Computed values

CuCo2NbTi in Ama2, no. 40 by PET-OMat-S (machine-learned potential) => bulk modulus 166 GPa
WTi2P2 in P4/mbm, no. 127 by HSE12s => atomic volume 13.8 Å3/atom
CoRuSi4 in R-3m, no. 166 by DFT-r2SCAN => atomic volume 13.7 Å3/atom
Na3Ba3Sb2Bi in P-62m, no. 189, under 3 GPa pressure by DFT-r2SCAN => conduction-band effective mass 0.28 m_e